GGA-PBEsol predicts that CaYS₂ (P6₃/mmc, #194) has a lowest optical phonon at the zone centre (negative if imaginary) of 73.23 cm⁻¹, a resistivity from phonons at 300 K (in the basal plane) of 25.66 μΩ cm, a resistivity from phonons at 300 K (along c) of 25.00 μΩ cm, an electron-phonon coupling constant λ of 0.320 and an electrons' mean free path at 300 K of 7.691 nm. PBEsol+D3 gives Ba₂AgO₂F (R3̄m, #166) a theoretical smallest direct gap of 2.913 eV. PBEsol+DMFT gives iron monosulfide (P4/nmm, #129) (uniaxial strain ε = -2% along [100]) a largest lasting moment of a d shell in the paramagnet of 0.247 μB, a largest instantaneous moment of a d shell of 1.797 μB and a mass enhancement of the quasiparticles of 1.440. DFT-LDA gives SnGe₅ (P3m1, #156) (external pressure of 4.5 GPa) a lowest optical phonon at the zone centre (negative if imaginary) of 45.17 cm⁻¹. WC gives YCoIn2 (Cmcm) a density of states within about 0.2 eV of the Fermi level of 0.813 states/eV per atom. DFT-LDA predicts that Hf₂ZrAgN (P4/mmm, #123) has a volume of 17 Å³/atom. OFR2 gives CaScTaAu2 (I-4m2) an energy of formation of -0.2 eV/atom. r²SCAN+D3(BJ) gives AgGaSn₂ (P4/mmm, #123) a volume of 22 Å³/atom. GGA-PBEsol gives Mg₂Si₂PSb₃ (C2, #5) a bulk modulus of 52 GPa. rigid-ion Morse (force field) gives Ba₃Sc₄O₉ (R3̄, #148) (under biaxial strain of +4.5% in the (112̄0) plane) an energy relative to the unstrained cell of 43.31 meV/atom and a mean in-plane stress, positive in tension of 9.785 GPa. rVV10 predicts that Hg₂Br₃I (Cm, #8) has a volume of 34 Å³/atom. HSE gives MgVO₂ (C2/m, #12) an energy of formation of -2.7 eV/atom.